First-principles data

Task: estimate the MACE-MPA-0 (machine-learned potential) result for a neutral Al vacancy in trigonal ordered Ga0.75Al0.25P0.75As0.25 (P3m1) (32 atoms per supercell, pure elements as reference).
Answer: E_form 3.8 eV

Q: What does DFT-PBE give for a neutral S vacancy in a sheet of PtS2 (under +2% of biaxial strain in its plane, 36-atom cell) (remark: doubtful)?
A: The valence band maximum below the vacuum level is 5.7 eV.